DFT-PBEsol run on monoclinic C8CoMnTa6 [C2/m, no. 12], +2% biaxial strain in (100), no Poisson relaxation finished: electronic density of states near the Fermi level (within about 0.4 eV) = 0.497 states/eV per atom, E_strain = 18.46 meV atom⁻¹, average in-plane stress (σ_xx + σ_yy)/2 (tensile > 0) = 14.14 GPa
PBE+U run on CrVO4-type titanium orthosilicate finished: mean atomic volume = 11.3 Å³ per atom